Computed values

a t-ZrO$_2$ (100) slab in vacuum (P42/nmc, 8 cation layers) (indexed on a 3.6 × 3.6 × 5.2 Å cell, 2×1 cell, bare) was studied in r2SCAN+rVV10 (remark: not checked against measurements; it may have no barrier to the lower form; only metastable), where its mean bond length of O bound to 1 cation (at the face with the higher vacuum level) equals 1.75 Å, its mean Bader charge of O bound to 1 cation (at the face with the higher vacuum level) equals -1.05 e, its ⟨M–O⟩ bond length of 2-coordinated O at the higher-vacuum-level termination equals 2.07 Å, its mean atoms-in-molecules (AIM) charge per O atom bonded to 2 cations at the face whose vacuum level lies higher equals -1.31 e, its ⟨M–O⟩ bond length of 3-coordinated O at the higher-vacuum-level termination equals 2.12 Å and its mean atoms-in-molecules (AIM) charge per O atom bonded to 3 cations at the face whose vacuum level lies higher equals -1.31 e.